Simulation summary

Ru(0001), with a quarter layer of O in hcp hollows (2×2), surface Ru atom (bonded to 9 Ru, and to Cl of the adsorbate; 1.2 Å below the adsorbate-free surface's top heavy atom; one of 2 alike) beside the adsorbed product of the step TiCl4 → TiCl3* + Cl*, coverage 0.99 per nm²; r2SCAN on r2SCAN+rVV10 geometries (remark: the product may have lower forms); ground-state q_Bader(Ru) 0.12 e; Bader charge of Ru with the core hole (hole charge included) -0.18 e; spread of the Ru 3d5/2 initial-state shifts across like atoms (highest minus lowest) 0.06 eV
pristine RuAl(110), surface Ru atom (bonded to H, 6 Al and 4 Ru; level with the adsorbate-free surface's top heavy atom; one of 2 alike) beside reacted B2H6 (split into B2H4 (on Ru) and 2 × H (on Ru)), coverage 1.00 per nm²; r2SCAN on r2SCAN+rVV10 geometries (remark: other products may be lower); ground-state q_Bader(Ru) -1.65 e; Bader charge of Ru with the core hole (hole charge included) -1.50 e